Calculated properties

Sc$_{2}$NiSn$_{6}$ [Cmmm, No. 65] by DFT-r2SCAN -> states at the Fermi level 0.31 per eV per atom
MgNpCl$_{6}$ [R$\bar{3}$, No. 148] by r2SCAN+rVV10 -> hole mass (in the ab plane) 18 m_e, hole mass (along c) 7.9 m_e
Tl6MgI2Br6 [Fm-3m] by r2SCAN+rVV10 -> volume 39 Å³ per atom
C$_{7}$H$_{12}$Cl$_{6}$N$_{6}$O$_{6}$ [C2, No. 5] by r2SCAN+rVV10 -> elastic constant (C46) 4.9 GPa